Task: estimate the LAK result for RhZrP [Pnma] (structure optimized with r2SCAN, axes chosen so that c > a > b) (remark: its Fermi surface is small, so slight doping could change this greatly).
Answer: mean Fermi velocity 3.19 ×10⁵ m/s